Calculations on ScAlN2 (space group P4/mmm) with PBE yield a volume of 10.2 Å^3/atom.